1. stannite-type Cu2CdSiTe4: MACE-MPA-0 (machine-learned potential) average volume per atom 29 Å³ per atom
2. Ca3CdO4 (Pmmm): GW (G0W0 from r2SCAN) calculated smallest direct gap 4.457 eV, median of the energy distribution of optical transitions 10.33 eV
3. monoclinic MoVS3Se (#6): r2SCAN+rVV10 formation energy -0.9 eV atom⁻¹
4. trigonal CsAlSe2O8 (#164), at 8 GPa: GGA-PBEsol median of the energy distribution of optical transitions 10.75 eV
5. rhombohedral SrSiF6 (#148), on the lattice of SrGeF6: r²SCAN (remark: doubtful: it relaxed to a cell whose proportions differ from the given one's by over 8%) electron effective mass m* 0.57 m_e
6. tetragonal MgTaCoAu (#99), on the lattice of MgTaPtAu: PBEsol+DMFT calculated Eg 0.0 eV
7. K2LiSb (Cmcm): r²SCAN (remark: without LO-TO splitting) highest optical phonon frequency at Γ 457 cm^-1
8. Hf4InC2As (P-6m2): PET-OMat-S (machine-learned potential) formation energy -0.9 eV atom⁻¹